Computed values

Task: estimate the DFT (PBEsol) result for O3-sodium cobalt oxide (under uniaxial strain of -4.5% in the [0001] direction) (remark: doubtful).
Answer: mean electronic relative permittivity 8.441 and long-wavelength refractive index (mean over directions) 2.905

Q: What does DFT (PBE) give for CsBa2AsCl2 in P-6m2 (under uniaxial strain of +2.25% in the [11-20] direction, other dimensions fixed) (remark: doubtful)?
A: The mean electronic relative permittivity is 4.665.

Task: estimate the DFT (PBEsol) result for K2Sb2Al2O7 in P-3m1 (sheared by +3.6% between the [1-100] and [0001] axes).
Answer: mean electronic relative permittivity 3.209 and long-wavelength refractive index (mean over directions) 1.791

Q: What does DFT-LDA give for willemite-II silicon nitride (under 4 GPa)?
A: The mean electronic relative permittivity is 4.667.
In the lab, Si3N4 (amorphous) at ambient pressure shows an electronic permittivity of 3.8.